Computed values

We ran HSE06-D3(BJ)//r2SCAN+rVV10 on the etch step (*Si)3Si• + ClF3(g) → (*Si)3SiF + ClF2(g) (the dangling bond taking F from ClF3) on Si(111) with a single hydrogen atom chemisorbed on each first-layer silicon atom (1.15 nm² cell) (remark: not checked against measurements; other bonds change too) and found that its reaction energy (from the separated reactants to the separated products) is -3.63 eV and its reaction energy (from the separated reactants to the adsorbed products, before desorption) is -3.27 eV.
When P42/nmc Hf0.25Zr0.75O2 containing 6.25% uncompensated V_O per O site (stress-free, one quasi-random Zr24Hf8O60 cell) is calculated with DFT (PBEsol) (remark: the same calculation in r2SCAN+rVV10 missed its lab check), the mean static permittivity (at fixed strain) is 56.8, the lowest principal static permittivity (at fixed strain) is 20.9, the middle principal static permittivity (at fixed strain) is 72.5 and the highest principal static permittivity (at fixed strain) is 77.0.
We ran CCSD(T)//ωB97X-D3(BJ) on the gas-phase dissociative ionization e⁻ + GaH2(OEt) → GaH2 + OEt⁺ (rearranged) + 2 e⁻ (remark: not checked against measurements) and found that its thermochemical threshold energy at 0 K is 10.45 eV.
When the gas-phase reaction MoOCl4 + Si(OOH)(OSiH3)3 → MoO(OOSi(OSiH3)3)Cl3 + HCl (second reactant: a molecular model of a hydroperoxide; surface modeled: silica) is calculated with transition-state theory with Eckart tunneling on r2SCAN-D4//ωB97X-D3(BJ) (remark: not checked against measurements), the log10 of the rate constant in cm³ molecule⁻¹ s⁻¹ (100 °C, high-pressure limit) is -16.6, the log10 of the rate constant in cm³ molecule⁻¹ s⁻¹ (200 °C, high-pressure limit) is -16.7, the log10 of the rate constant in cm³ molecule⁻¹ s⁻¹ (300 °C, high-pressure limit) is -16.6 and the log10 of the rate constant in cm³ molecule⁻¹ s⁻¹ (400 °C, high-pressure limit) is -16.6.
We ran ωB97X-D3(BJ) on the reactant complex of the gas-phase protolysis Rh(acac)(cod) + HCl → Rh(cod)Cl + Hacac (singlet; Hacac: acetylacetone (enol), acac: acetylacetonate, cod: 1,5-cyclooctadiene) and found that its entropy at 298 K and 1 bar relative to the separated reactants is -131.2 J/(mol K) and its total Hirshfeld charge on the first reactant's atoms is 0.09 e.
We ran detailed balance with unit sticking on rev-vdW-DF2 on CH3C(CH2)CCH adsorbed on Ru/Si-terminated CsCl-type RuSi(110) (remark: this method missed its lab check on binding energies) and found that its log10 of the desorption rate constant in s⁻¹ (200 °C) is -5.8, its log10 of the desorption rate constant in s⁻¹ (300 °C) is -1.3 and its log10 of the desorption rate constant in s⁻¹ (400 °C) is 1.8.
We ran r2SCAN meta-GGA on a Ga atom (neighbours O at 1.82, 1.83, 1.88 and 1.89 Å; nearest metal Zn at 3.16 Å; 4.67 Å from the defect) at an O vacancy (charge +1; the missing O was bonded to 1 Ga and 2 Zn; nearest metals Ga at 1.8 Å, Zn at 2.0 Å, Zn at 2.2 Å, Zn at 3.0 Å and Ga at 3.6 Å) in amorphous InGaZnO4 of low density (5.24 g/cm³) (remark: a learned potential made the glass; this form is never the stable one in HSE06) and found that its net s spin on the atom (in its PAW sphere) is 0.004 electrons, its net p spin on the atom (in its PAW sphere) is 0.005 electrons and its net d spin on the atom (in its PAW sphere) is 0.001 electrons.
When the gas-phase reaction SnF3(OH) → SnF3 + OH is calculated with a collision-limit estimate on PBE0-D3(BJ) (remark: not checked against measurements), the log10 of an upper bound on the high-pressure rate constant in s⁻¹ (200 °C) is -20.5, the log10 of an upper bound on the high-pressure rate constant in s⁻¹ (300 °C) is -13.9 and the log10 of an upper bound on the high-pressure rate constant in s⁻¹ (400 °C) is -9.2.
We ran a collision-limit estimate on r2SCAN-D4//PBE0-D3(BJ) on the gas-phase reaction YCl3(OH2) → YCl3 + H2O (remark: not checked against measurements) and found that its log10 of an upper bound on the high-pressure rate constant in s⁻¹ (200 °C) is 3.7, its log10 of an upper bound on the high-pressure rate constant in s⁻¹ (300 °C) is 5.9 and its log10 of an upper bound on the high-pressure rate constant in s⁻¹ (400 °C) is 7.4.
We ran HSE06 hybrid DFT on Ga-Nb co-doped m-ZrO2 (P21/c), 12.5 cat% Ga and 12.5 cat% Nb (stress-free, one quasi-random Zr24Ga4Nb4O64 cell) and found that its mean static permittivity (at fixed strain) is 21.1, its lowest principal static permittivity (at fixed strain) is 17.5, its middle principal static permittivity (at fixed strain) is 21.7 and its highest principal static permittivity (at fixed strain) is 24.0.
When the reaction W(CO)6 → W(CO)5* + CO* (dissociative adsorption) on clean (110) surface of Mo (1.12 nm² cell) is calculated with transition-state theory on rev-vdW-DF2//r2SCAN+rVV10 (remark: r2SCAN+rVV10 missed its lab check on barriers), the log10 of the rate constant of crossing the barrier in s⁻¹ (from the adsorbed state, 100 °C) is 10.2, the log10 of the rate constant of crossing the barrier in s⁻¹ (from the adsorbed state, 200 °C) is 10.6, the log10 of the rate constant of crossing the barrier in s⁻¹ (from the adsorbed state, 300 °C) is 11.0 and the log10 of the rate constant of crossing the barrier in s⁻¹ (from the adsorbed state, 400 °C) is 11.2.
We ran binary-encounter-Bethe (BEB) theory on Hartree-Fock orbitals with an ωB97M-V threshold on gaseous Nb(NH2)2 (name: diamidoniobium) (remark: not checked against measurements; Hartree-Fock's electronic state may differ from DFT's) and found that its peak total electron-impact ionization cross section is 11.0 Å² and its electron energy at the peak of the ionization cross section is 69 eV.
When an ordered monolayer of the phosphonic acid C4H11O3P (R-PO(OH)2 → RPO3H* + ½ H2, R = butyl) on (111) face of bare gold is calculated with optB88-vdW on rev-vdW-DF2 geometries (remark: not checked against measurements; without the herringbone reconstruction; a small difference, which magnifies errors), the reaction energy per added molecule (on going from 3.43 to 3.92 per nm², negative if favourable) is -0.7 eV and the reaction energy per added molecule (on going from 3.92 to 4.58 per nm², negative if favourable) is -1.3 eV.
When the 8-formula-unit SrTiO3 perovskite supercell with 4 La substituted for Sr and 4 Al for Ti (one quasi-random cell, stress-free, space group Cc, pseudocubic axes a ≤ b ≤ c) is calculated with PBEsol on r2SCAN+rVV10 geometries (remark: not checked against measurements), the mean Born effective charge of O along a is -2.70 e, the mean Born effective charge of O along b is -2.76 e and the mean Born effective charge of O along c is -2.76 e.
When gaseous GaBr3(py)⁺ (doublet, cation of: tribromo(pyridine)gallium) is calculated with ωB97X-D3(BJ), the zero-point energy is 2.592 eV.
When tricarbonyl(trimethylenemethane)ruthenium adsorbed on a full inhibitor layer of 1,3-dimethylimidazol-2-ylidene (bound by IMe → C5H7N2* + ½ H2; 3.8 per nm²), less one molecule per cell, on bare ruthenium(0001) (1.57 nm² cell) is calculated with r2SCAN+rVV10 (remark: the adsorbed precursor has a lower state, perhaps behind a barrier), the shortest distance from the molecule's H to an inhibitor's H is 2.09 Å, the height of the precursor's Ru above the undisturbed layer's top heavy atom is 1.5 Å and the net Bader charge of the adsorbed molecule is -0.07 e.
When the gas-phase ion-pair formation e⁻ + Ir(EtCp)(C2H4) → Ir(C2H4)⁺ + EtCp⁻ + e⁻ is calculated with B2GP-PLYP-D3(BJ)//ωB97X-D3(BJ) (remark: not checked against measurements), the thermochemical threshold energy at 0 K is 10.12 eV.
We ran r2SCAN + spin-orbit coupling on cubic LiPt2 (Fd-3m, no. 227) (r2SCAN structure) and found that its mean Fermi velocity is 6.78 ×10⁵ m/s.
We ran HSE06 on r2SCAN geometries on an In atom (bonded to 6 O at 2.15 to 2.28 Å) in indium zinc oxide (amorphous, 2 In per 1 Zn) (defect-free, quenched sample 2) (remark: such values missed their lab check, which had only other elements; a learned potential made the glass) and found that its quadrupole coupling C_Q of ¹¹⁵In is 99 MHz.
When orthorhombic CaRhIn (Pnma, no. 62) (r2SCAN structure, axes b < a < c) is calculated with DFT (PBEsol), the ballistic conductance per area (across the (111) plane) is 0.522 ×10¹⁵ S/m².
When a C atom (bonded to 2 O, and to Co of the surface) of intact adsorbed CO2 on clean Si-Co-Si trilayer-terminated CoSi2(111) (coverage 0.91 per nm²) is calculated with r2SCAN ΔSCF on r2SCAN+rVV10 geometries (remark: not checked against measurements), the core-level C 1s binding-energy shift (relative to C bonded to 2 O in gaseous CO2, after adding the adsorbate-free surface's work function) is -5.72 eV, the initial-state part of the C 1s shift (relative to C bonded to 2 O in gaseous CO2, after adding the adsorbate-free surface's work function) is -0.03 eV and the final-state (screening) part of the C 1s shift (relative to C bonded to 2 O in gaseous CO2, after adding the adsorbate-free surface's work function) is -5.69 eV.
When the etch step (*O)SiF3 + HCl(g) → *OH + SiClF3(g) (HCl breaking the last Si-O back bond; once the site has reacted with 2 HF) on (101) surface of α-cristobalite SiO2 with 4.9 fluorine atoms per square nanometer (1.63 nm² cell) is calculated with HSE06-D3(BJ)//r2SCAN+rVV10, the theoretical gap of the thin slab with its surface states (before the step) is 8.10 eV, the highest occupied level of the slab (before the step, relative to vacuum) is -10.12 eV, the lowest unoccupied level of the slab (before the step, relative to vacuum) is -2.02 eV, the theoretical gap of the thin slab with its surface states (at the transition state) is 6.13 eV, the theoretical gap of the thin slab with its surface states (after the step, with any gaseous product gone) is 8.00 eV and the highest occupied level of the slab (after the step, with any gaseous product gone, relative to vacuum) is -10.08 eV.
We ran ωB97M(2)//PBE0-D3(BJ) on gaseous Fe(nacnac)2 (nacnac: N,N'-dimethyl-2,4-pentanediiminato) (remark: a ground state's spin is unsure) and found that its energy of the triplet relative to the quintet is -9.0 kJ/mol and its energy of the broken-symmetry singlet relative to the quintet is 22.9 kJ/mol.
When F at a vacancy trap site in hexagonal titanium (P63/mmc, no. 194) (vacancies in equilibrium, under 1 bar of F2, if no compound forms) is calculated with r2SCAN+rVV10 on rescaled r2SCAN geometries (remark: not checked against measurements; beyond the dilute limit, so only a formal value), the log10 of the solubility in F atoms per host atom (100 °C) is 27.1, the log10 of the solubility in F atoms per host atom (400 °C) is 13.5 and the log10 of the solubility in F atoms per host atom (800 °C) is 7.2.